Computed values

Pt(001) on TiO2-ended SrTiO3(001) (cubic perovskite structure) was studied in r²SCAN+rVV10, where its spacing equals 2.10 Å.

P63mc InN(0001)B on F-43m BeSe(111)A was studied in r²SCAN+rVV10, where its shortest distance across equals 1.68 Å.

Pm-3n Cr3Si(100) on Fm-3m TbN(100) was studied in r²SCAN+rVV10, where its shortest distance across equals 1.81 Å and its interface dipole equals 1.20 eV.

the rhombohedral As(0001)/fcc Cu(111) interface, coincidence cell 2 was studied in r²SCAN+rVV10, where its work of separation equals 1.43 J/m², its shortest distance across equals 2.32 Å and its contact potential equals -0.290 eV.

Within r²SCAN+rVV10 with HSE06 band edges, a cubic NiAl(110)/monoclinic GaTe(20-1) Schottky contact (remark: this method failed a lab check: a barrier's change between two metals on one substrate) is found to have an electron barrier of 0.763 eV and a hole barrier of 0.887 eV.

Within DFT (r2SCAN), the (110) facet of pyrochlore indium digermanate is found to have a surface energy of 1.31 J/m2.

Within a dielectric-dependent hybrid+SOC, LaInO3/YInO3 on BaSn0.5Ti0.5O3(001) is found to have a hole barrier from the first layer into the second of 0.110 eV, a theoretical first layer's gap of 4.87 eV and a theoretical second layer's gap of 4.72 eV.

Within r²SCAN+rVV10 with HSE06 band edges, a vertical MoxW1−xSe2 (x = 0.5)/HfSe2 heterostructure of monolayers (remark: this method failed a lab check: barrier for holes) is found to have a hole barrier from the lower sheet into the upper of -0.410 eV.

Within r²SCAN+rVV10, the orthorhombic Mo2C(010)/bcc V(110) interface is found to have a work of separation of 5.41 J/m², a shortest distance across of 2.07 Å and a contact potential of -0.609 eV.

a two-layer CaThBr6 slab was studied in r²SCAN+rVV10 (remark: this method failed a lab check: normal stiffness), where its normal stiffness equals 49.9 GPa/nm.

Gd/SiGe(110) was studied in DFT (r2SCAN), where its interface energy equals -2.74 J/m².

1L MoTe2 contacted by Bi(0001) was studied in r²SCAN+rVV10 with HSE06 band edges (remark: this method failed a lab check: a barrier's change between two contacts, against spectra), where its electron barrier equals 0.321 eV and its hole barrier equals 1.06 eV.

InAs/Cd0.75Mg0.25Se on InAs(110) was studied in HSE06+SOC (remark: this method failed a lab check: barrier for electrons), where its electron barrier from the first layer into the second equals 0.529 eV.

Within DFT (r2SCAN), the (112) surface of ZrCuSiP (space group P4/nmm) is found to have a surface energy of 1.55 J/m2.

Within r²SCAN+rVV10, the monoclinic Ta2Se3(10-1)/hexagonal WC(11-20) interface, coincidence cell 3 is found to have a work of separation of 1.25 J/m², a shortest distance across of 2.52 Å and a contact potential of -0.167 eV.

Within DFT (r2SCAN), Pd on top of a-HfSiO4 (remark: a learned potential made the glass; this method failed a lab check: effective work function on HfO₂) is found to have an effective work function of 5.35 eV.

R-3m PdCoO2(0001) on P63/mmc Ru(0001), fit 2 was studied in r²SCAN+rVV10, where its work of separation equals 5.54 J/m², its shortest distance across equals 2.71 Å and its contact potential equals -0.290 eV.

Within DFT (r2SCAN), Co3Be on top of a-ZrO2 (remark: a learned potential made the glass) is found to have a work function of the parted electrode of 4.29 eV and a unrelaxed work of separation of 2.48 J/m².

Within r²SCAN+rVV10 with HSE06 band edges, a cubic ScAl3(111)/trigonal CaMg2As2(0001) Schottky contact (remark: this method failed a lab check: a barrier's change between two metals on one substrate) is found to have an electron barrier of 1.07 eV and a hole barrier of 0.774 eV.

Ba3Sb2O8 (space group R-3m) was studied in hybrid DFT (HSE06), where its theoretical band gap equals 4.67 eV.

Within r²SCAN+rVV10, the monoclinic Al2O3(100)/orthorhombic BaTiO3(100) interface is found to have a work of separation of 1.99 J/m², a shortest distance across of 1.96 Å and an interface dipole of 0.568 eV.

Within r²SCAN+rVV10, the hexagonal Mo2GaC(0001)/monoclinic B4C(010) interface is found to have a shortest distance across of 2.00 Å and an interface dipole of 0.180 eV.

Within r²SCAN with HSE06 band edges, Pt3Sc on top of a-SiO2 (remark: a learned potential made the glass; doubtful) is found to have a hole barrier of 4.78 eV.

Within HSE06 with r²SCAN's spin-orbit shift, AlOCl on HfS3 is found to have a theoretical lower sheet's gap of 1.94 eV and a theoretical upper sheet's gap of 7.51 eV.

a rutile RuO2(110)/tetragonal MgF2(110) Schottky contact was studied in r²SCAN+rVV10 with HSE06 band edges (remark: this method failed a lab check: a barrier's change between two metals on one substrate), where its electron barrier equals 4.76 eV and its hole barrier equals 4.87 eV.

the monoclinic NbAs2(10-1)/rhombohedral CaCN2(01-12) interface was studied in r²SCAN+rVV10 (remark: this method failed a lab check: work of separation), where its work of separation equals 0.418 J/m².

Within r²SCAN+rVV10, Pnma HfSi(110) on F-43m ScNiBi(110) is found to have a shortest distance across of 2.27 Å and an interface dipole of 0.180 eV.

Within r²SCAN+rVV10 with HSE06 band edges, a cubic VN(100)/cubic ScPtSb(100) Schottky contact (remark: this method failed a lab check: a barrier's change between two metals on one substrate) is found to have an electron barrier of 0.952 eV and a hole barrier of -0.175 eV.

Within r²SCAN+rVV10 with HSE06 band edges, Mo0.75W0.25Se2 on HfNI (remark: this method failed a lab check: barrier for holes) is found to have a hole barrier from the lower sheet into the upper of 0.282 eV.

Within r²SCAN+rVV10, the rhombohedral Sr3P2O8(01-15)/stannite Ag2ZnSnS4(103) interface is found to have a work of separation of 0.848 J/m², a shortest distance across of 2.09 Å and an interface dipole of -1.07 eV.

F-43m LiZnP(110) on Fm-3m CaO(100) was studied in r²SCAN+rVV10 with HSE06 band edges, where its valence offset (film less substrate) equals 2.36 eV and its conduction offset (film less substrate) equals -1.10 eV.

trigonal MgCl2(0001) on top of rhombohedral AlF3(0001) was studied in r²SCAN+rVV10 with HSE06 band edges, where its valence offset (film less substrate) equals 5.51 eV and its conduction offset (film less substrate) equals 1.76 eV.